TlNi2S2 in I4/mmm by r2SCAN with spin–orbit coupling → orbital moments (spins along c, Ni) 0.093 μB, orbital moments (spins along c, S) -0.005 μB, orbital moments (spins along a, Ni) 0.052 μB, orbital moments (spins along a, S) -0.001 μB
CmH2I in #166 by r2SCAN+rVV10 shifted to the HSE06 gap → refractive index at 589 nm (across c) 2.53, refractive index at 589 nm (along c) 2.47
BeAlH5 in #15 by r2SCAN → distance to the next valence band 0.31 eV
Mg(NO3)2·2H2O in #14 by r2SCAN+rVV10 → electron effective mass 4.50 electron masses
Ca2YSn9 in #123 by r2SCAN → absorption of a small sphere in water (400 to 700 nm) 10 μm²/μm³, absorption of a small sphere in water (700 to 1350 nm) 1.9 μm²/μm³
Rh3Au2Bi8 in #65 by r2SCAN+rVV10 → volume 25.0 Å³ per atom
ordered Hf0.5Zr0.5ZnGa in #164 by r2SCAN → mean interband ε2 from 800 to 2500 nm 21
LaHfTaO6 in #163 by r2SCAN → mean Bader basin volume (La) 19.4 Å³, mean Bader basin volume (Hf) 9.9 Å³, mean Bader basin volume (Ta) 9.0 Å³, mean Bader basin volume (O) 15.1 Å³